DFT results

DFT-HSE06 predicts that tetragonal FeNbO6Ti [P4_2nm] has a calculated energy gap of 3.3 eV.